Computed values

monoclinic PbP7 (#14) by DFT (r2SCAN) -> volume 22.5 Å^3/atom
tetragonal AlCo5Sc2B2 (#127) by DFT (r2SCAN) -> volume 11.1 Å^3/atom